Computed values

- monoclinic ZrO2 (P21/c), La on Zr's site next to Si on Zr's site, charge 0, spin 1/2, about C1 symmetry, nucleus: Zr with 7 O at 2.06 to 2.28 Å, 2.19 Å from the atom with the most spin: HSE06 (remark: a lower, rearranged state exists; the isotropic part is numerically unsure by about 3 MHz; the isotropic part lacks core polarization) principal ⁹¹Zr hyperfine value (smallest in size) 4.18 MHz, principal ⁹¹Zr hyperfine value (middle in size) 7.93 MHz, principal ⁹¹Zr hyperfine value (largest in size) 9.02 MHz
- HZO (HfZrO₄) (Pc), H-Al pair (Hᵢ–Al_Hf), polar orthorhombic phase, Hf and Zr in alternate (001) planes, charge +1, spin 1/2, about C1 symmetry, nucleus: Zr with 7 O at 2.04 to 2.29 Å, 2.28 Å from the atom with the most spin: HSE06 (remark: a lower, rearranged state exists; the isotropic part is numerically unsure by about 3 MHz; the isotropic part lacks core polarization) principal ⁹¹Zr hyperfine value (smallest in size) 8.46 MHz, principal ⁹¹Zr hyperfine value (middle in size) 8.97 MHz, principal ⁹¹Zr hyperfine value (largest in size) 9.26 MHz
- alpha-alumina, Zr-Y pair (Zr_Al–Y_Al), charge 0, spin 1/2, about C3 symmetry, nucleus: Zr with 6 O at 2.05 to 2.16 Å, part of the defect and with the most spin: HSE06 (remark: hardly checked against measurements for such a metal; much of the isotropic part may be the PAW potential's error; the isotropic part is numerically unsure by about 3 MHz; the orbital term is left out, and may be large; the isotropic part lacks core polarization) principal ⁹¹Zr hyperfine value (smallest in size) 22.7 MHz, principal ⁹¹Zr hyperfine value (middle in size) 73.0 MHz, principal ⁹¹Zr hyperfine value (largest in size) 73.0 MHz